When Mg2ZnO3 in P-3m1 is calculated with DFT (PBEsol), the hole effective mass (harmonic mean over directions) is 1.062 m0.
We ran DFT (PBEsol) on CuLaOSe in P4/nmm, #129 and found that its minimum optical phonon frequency ω_min at the Γ point (imaginary modes negative) is 57.45 cm-1, its mean electronic dielectric constant ε∞ is 8.373 and its direction-averaged n(0) is 2.894.